* P42/nmc-phase Hf0.5Zr0.5O2 whose cation sites are 12.5% La and whose O sites are 3.12% vacant, the vacancies compensating the dopant, epitaxial constraint: polar phase (111), biaxial strain 0%, orientation of lowest energy for this phase, 1 SQS, Hf14Zr14La4O62: r2SCAN meta-GGA (remark: the same calculation in r2SCAN+rVV10 missed its lab check; the tetragonal cell is distorted, and is tetragonal only on average) ΔE relative to the polar Pca2_1 film -25.7 meV per formula unit
* cubic gallium arsenide, As-site S paired with a H interstitial, charge +1, spin 1/2, about C3v symmetry, nucleus: S with 1 H at 1.60 Å and 3 Ga at 2.45 Å, part of the defect and with the most spin: DD-PBE0 on HSE06 geometries (remark: this charge is never the stable one) CQ(³³S) -4.13 MHz, spin-up minus spin-down electron count in the atom's Voronoi cell 0.307 electrons
* (001)-oriented polar orthorhombic Hf0.5Zr0.5O2 (space group Pca2_1) between short-circuited (111)-oriented palladium electrodes, single-domain ordered-alloy film of 8 cation layers, abrupt interfaces, fcc-Pd coherently strained to the film, cubic fluorite as the polarization reference: RPBE on r2SCAN+rVV10 geometries (remark: the same calculation in r2SCAN+rVV10 missed its lab check; the electrode is strained by up to 5.4%; includes any change in the interface's bonding) ΔφBn on switching P from pointing toward the electrode to pointing away from it -0.63 eV
* body-centered cubic niobium, substitutional Sc: DFT (PBEsol) (remark: a doubtful electronic state; this method missed its lab check) relaxation volume ΔV_rel 3.4 Å^3
* the aqueous cleavage of the Si-Si bond of SiH3-SiH3 (a cluster model of silicon) by NH3, 3 further explicit waters, etchant at 1 mol/L, direct path with no adduct: ωB97M-V/SMD//B3LYP-D4 (remark: this method missed its lab check; no saddle was found, so a constrained structure stands in for it) ΔG‡(TS2) with respect to the separated reactants for Si–O bond formation at 25 °C 138.8 kJ/mol
* polar orthorhombic (Pca21) HfO2 with N on 1.56% of the anion sites and F on 1.56% of the anion sites, stress-free, Hf32O62NF cell, uniform polarization reversal through the tetragonal structure: r2SCAN meta-GGA (remark: the same calculation in r2SCAN+rVV10 missed its lab check; real films switch at far lower fields) forward intrinsic coercive field (maximum-slope estimate from the switching path) 19.4 MV/cm, intrinsic coercive field from the maximum slope of the switching path, backward 17.7 MV/cm
* pristine Cu(111) slab, band of the Mo-C stretch of C bonded to Mo and O (one mode per cell) at the reacting site after the step Mo(CO)6 → Mo(CO)5* + CO*, simulation cell of 0.9 nm²: r2SCAN+rVV10 (remark: not checked against measurements; the product may have lower forms) absolute IR intensity A per cell (E-field perpendicular to the surface) 0.3 km/mol
* a-InGaZnO (In:Ga:Zn = 2:1:3), O atom (of a hydroxyl; neighbours Zn at 2.01 Å (which has 4 O), Zn at 2.05 Å (4 O), In at 2.42 Å (5 O); H at 0.997 Å; 1.0 Å from the defect) at an O vacancy holding two H (charge +2; as one H on metal and a hydroxyl; the missing O was bonded to 2 In and 2 Zn; nearest metals In at 2.1 Å, In at 2.2 Å, Zn at 2.6 Å, Zn at 3.1 Å and Zn at 3.2 Å): r2SCAN meta-GGA (remark: not checked against measurements; a learned potential made the glass; without the cell's charged background, about 0.2 eV higher per unit of positive charge; with the core hole its sign may differ) initial-state chemical shift of the O 1s binding energy from its mean in the defect-free film 1.18 eV, O 1s binding energy shift in the initial-state approximation, relative to the same atom without the defect 1.33 eV
* ordered Ga0.75Al0.25P (P-43m), Ga-site Sn, chemically ordered alloy: r2SCAN with HSE06 band edges + a hydrogenic model with r2SCAN's band mass (remark: this method missed its lab check) ε(1+/0) − Ev 2.25 eV, donor ionization energy (1+/0) 0.04 eV
* CH3CHCH2 adsorbed on Al-terminated Ni2Al3(10-11): detailed balance with unit sticking on optB88-vdW//rev-vdW-DF2 (remark: the same calculation in rev-vdW-DF2 missed its lab check on binding energies) desorption rate constant at 200 °C, log10(k/s⁻¹) 0.5, desorption rate constant at 300 °C, log10(k/s⁻¹) 3.4, desorption rate constant at 400 °C, log10(k/s⁻¹) 5.4
* beta-silicon nitride (P63/m), Si-site Mg paired with Si-site P, charge +1, spin 1, about C1 symmetry, nucleus: Si with 4 N at 1.72 to 1.74 Å, 3.54 Å from the atom with the most spin: r2SCAN on HSE06 geometries spin-up minus spin-down electron count in the atom's Voronoi cell -0.002 electrons
* cubic yttria, Y-site Hf paired with a native O interstitial, C1 geometry, q = -1: RPBE at r2SCAN's lattice bond length r(O–Hf) in the defect centre 2.072 Å
* thermal-mode ALD Rh on Rh(100) (precursor: Rh(2,4-pentanedionate)(CO)2, co-reactant: Al(CH3)3), doses: 10 Pa for 2 s then 100 Pa for 10 s, with 5 s purges, acac: acetylacetonate: a mean-field microkinetic model on r2SCAN+rVV10//rev-vdW-DF2 (worse than guessing on published processes) (remark: this model missed its lab check; the model has no sink for the precursor's carbon, so any that stays limits growth; saturation is unsure, as dense layers rebuild the surface; no growth of Rh, with solid C favoured; that may be false, as this functional puts deposition too far uphill) net growth per cycle of rhodium at a deposition temperature of 100 °C 0.00 atoms/nm², net growth per cycle of rhodium at a deposition temperature of 200 °C 0.00 atoms/nm², net growth per cycle of rhodium at a deposition temperature of 300 °C 0.00 atoms/nm², net growth per cycle of rhodium at a deposition temperature of 400 °C 0.00 atoms/nm²
* wurtzite ZnO (P63mc), Na on Zn's site next to Na on Zn's site, charge -1, spin 1/2, about Cs symmetry, nucleus: O with 3 Zn at 1.92 to 1.93 Å and 1 Na at 2.19 Å, 3.3 Å from the atom with the most spin: HSE06 hybrid DFT Fermi contact hyperfine coupling a_iso of ¹⁷O -3.39 MHz, anisotropic ¹⁷O hyperfine coupling constant b (A∥ = a + 2b) -4.51 MHz, quadrupolar coupling constant χ of oxygen-17 3.55 MHz, asymmetry parameter η 0.16, spin-up minus spin-down electron count in the atom's Voronoi cell 0.025 electrons, site-projected net spin of s character (PAW sphere) 0.001 electrons
* dissociation of adsorbed CH3CH(CH3)OH into adsorbed CH3C(CH3)OH and H on CO-precovered Ir(111) (7.8 CO per nm²), A = 1.03 nm²: harmonic transition-state theory on optB88-vdW//rev-vdW-DF2 (remark: the same calculation in rev-vdW-DF2 missed its lab check on clean surfaces' barriers; the layer rearranges into a higher form than its reference, and a lower one may exist; the barrier may be too high, as the path starts above the reactants' lowest state; the barrier may be too low, as DFT didn't follow the whole path; may be too fast, as any rise to the separated fragments isn't counted) log10 k_fwd (s⁻¹) at 200 °C 6.6, log10 k_fwd (s⁻¹) at 300 °C 7.8, log10 k_fwd (s⁻¹) at 400 °C 8.6
* SiBr2Cl on Mo3Si(110) with Si termination and an O precoverage of 11.8 per nm², A = 1.35 nm²: RPBE//rev-vdW-DF2 (remark: the same calculation in rev-vdW-DF2 missed its lab check on clean surfaces; the surface itself rearranges; the layer rearranges into a higher form than its reference, and a lower one may exist; the layer has a lower arrangement that the search missed) ΔEf [HCl(g)/SiH4(g)/HBr(g)/H2(g) reference] -1.62 eV, E_ads − E_ads(clean surface), positive if weaker 1.06 eV
* cleavage of Si(NH2)3-SiH3 at its Si-Si bond by the HF2⁻ anion in water, as a cluster model for silicon-rich nitride, microsolvated by 3 extra waters, 1 mol/L etchant, associative route: LC-ωPBE-D3(BJ)/SMD//B3LYP-D4 (remark: this method missed its lab check) relative Gibbs energy of IM3 at 25 °C (bond broken, new group bound to the center, separated reactants = 0) -15.7 kJ/mol, relative Gibbs energy of TS4 (hydrogen transfer, 25 °C, separated reactants taken as zero) 6.9 kJ/mol, relative Gibbs energy of the post-reaction complex (25 °C, separated reactants as zero) -121.0 kJ/mol
* gas-phase ion-pair formation e⁻ + GeCl2(NMe2) → GeCl2⁻ + NMe2⁺ (rearranged) + e⁻: B2GP-PLYP-D3(BJ)//ωB97X-D3(BJ) (remark: not checked against measurements) thermochemical threshold at 0 K 5.62 eV
* platinum dialuminide (Fm-3m), free-standing 3.15 nm thick (100) film, 21 atomic layers thick, Al-terminated top and bottom, current in the [011] direction at 300 K: RPBE on rescaled r2SCAN geometries (remark: not checked against measurements) ballistic Landauer conductance per width 30.1 G₀/nm, specific ballistic conductance Gb/A 0.733 ×10¹⁵ S/m², ballistic conductance per unit area normalised by its bulk value 0.846, conductivity ratio σ/σ_bulk assuming equal, constant relaxation times 0.756
* conversion of adsorbed CH3CH2I to adsorbed CH3CHI plus adsorbed hydrogen on Ru(0001) covered beforehand by 1.3 COD per nm², 1.59 nm² cell, cod: 1,5-cyclooctadiene: rev-vdW-DF2 (remark: this method missed its lab check on clean surfaces' barriers; a lower path, on which other bonds change too, may exist; a reactant or product has no intact minimum; the clean surface's cell may differ in width; the clean surface's value is doubtful; further bonds break past the saddle) difference in gas-referenced transition-state energy between the covered and clean surfaces (covered − clean) 0.90 eV
* SiO2(101) (α-cristobalite, 4.9 single silanols/nm²), band of the skeletal bend at CH bonded to two C and Ru (mixed with the bend of CH bonded to two C and Ru; skeletal bend at Ru bonded to five C and two O; the higher in wavenumber of 2 such; one mode per cell) at the reacting site before the step O-Ru(C5H5)* + HCOOH → O-Ru(O2CH)* + CpH (earlier: RuCp2 binds at O-H and loses Cp as CpH), simulation cell of 1.6 nm²: rev-vdW-DF2 (remark: such values missed their lab check in r2SCAN+rVV10) vibrational frequency in the harmonic approximation 799 1/cm
* gas-phase dissociative ionization e⁻ + SbMe2(NEt2) → SbMe2 + NEt2⁺ (rearranged) + 2 e⁻: ωB97M-V//ωB97X-D3(BJ) (remark: not checked against measurements) thermochemical threshold at 0 K 7.27 eV
* BP (F-43m), in shear on (111) along [11-2], other stresses relaxed: r2SCAN meta-GGA change in volume when sheared to 42% strain -2.2 %, change in volume when sheared to 45.5% strain -2.2 %, change in volume when sheared to 46.4% strain -1.8 %, change in volume when sheared to 47.2% strain -0.5 %
* reaction NH3* + F* → NH2* + HF* on the Co/Si-terminated CoSi2(110) surface: r2SCAN+rVV10//rev-vdW-DF2 (remark: not checked against measurements) energy of reaction with all species adsorbed separately 0.98 eV
* 2H-WSe2 (P63/mmc), vacancy of Se, net spin 0 μB at charge 0 and 1 μB at charge -1: r2SCAN meta-GGA (remark: such barriers missed their lab check, and real ones can be far lower) Eb (Marcus), electron capture, q = 0 0.00 eV, activation barrier for capture of a hole at charge -1, Marcus model 1.72 eV
* bilayer of GaSe-type GaInS2 (S-Ga-In-S from the bottom) sliding from AbbA BccB to AbbA CaaC stacking, site order: bottom to top, uppercase = anion: rev-vdW-DF2 (remark: not checked against measurements; this method probably binds layers somewhat too strongly) interlayer binding energy (in AbbA BccB stacking) 16.00 meV/Å², sliding barrier (out of AbbA BccB stacking) 17.86 meV per unit cell, sliding barrier per area (out of AbbA BccB stacking) 1.479 meV/Å², sliding barrier (out of AbbA CaaC stacking) 13.87 meV per unit cell
* SiBr3Cl* scission to SiBr3* + Cl* on Si-terminated ZrSi2 (021) (axis convention c < a < b): harmonic transition-state theory on optB88-vdW//rev-vdW-DF2 (remark: the same calculation in rev-vdW-DF2 missed its lab check on barriers; DFT didn't follow the whole path) log10 k_fwd (s⁻¹) at 200 °C 9.9, log10 k_fwd (s⁻¹) at 300 °C 10.3, log10 k_fwd (s⁻¹) at 400 °C 10.6, log10 of the site-normalized backward rate constant in s⁻¹ at unit coverages, 300 °C -4.3, log10 of the reactive uptake coefficient per gas-surface collision at T = 300 °C -1.8
* reaction HfCp2(NH)* → HfCp(NH)* + (Cp)* on Hf/N-terminated HfN(100): rev-vdW-DF2 d(Hf–C) at the transition state for the bond being cleaved 3.03 Å, magnitude of the TS imaginary frequency with the slab atoms held fixed 86 1/cm, q_Bader(ads) at the TS -0.94 e, E_ZPE(TS) − E_ZPE(IS) 0.04 eV
* initially bare monoclinic WO3(001), after replacing 0.9 O per nm² by 2 F each, removal of one surface atom as WO2F2(g), 1.08 nm² cell: RPBE//r2SCAN+rVV10 (remark: not checked against measurements; an upper bound) minimum removal energy over the sites sampled, any ligands coming from the surface 1.92 eV
* an O vacancy with added H near the interface of HfO2 on GaN(0001), 0.8 Å into the amorphous HfO2 from interface 1, the Ga face, (0001), of GaN against HfO2: HSE06 hybrid DFT (remark: one site in one model; one charge is only metastable; includes a wider rearrangement of the stack; this method missed its lab check) E(+1/0) − EV, with EV of GaN 4.51 eV
* molybdenum phosphide (P-6m2), B trapped at a vacancy of P, nearest neighbors of B: 6 Mo: r2SCAN meta-GGA (remark: not checked against measurements) binding energy Eb between the vacancy and the B interstitial (zero-point vibrations omitted, positive if binding is favourable) 4.41 eV, interstitial B–vacancy binding energy including zero-point energy (positive = attractive) 4.42 eV
* amorphous In-Ga-Zn oxide (In:Ga:Zn = 3:1:1), In atom (neighbours O at 2.02, 2.02, 2.13 and 2.17 Å; nearest metal Zn at 3.23 Å; 2.23 Å from the defect) at an O vacancy (charge +2; the missing O was bonded to 2 In and 2 Zn; nearest metals Zn at 2.1 Å, In at 2.2 Å, In at 2.4 Å, Zn at 3.1 Å and In at 3.8 Å): HSE06 on r2SCAN geometries (remark: such values missed their lab check, which had only other elements; a learned potential made the glass) indium-115 quadrupolar coupling C_Q -378 MHz, electric field gradient asymmetry parameter 0.70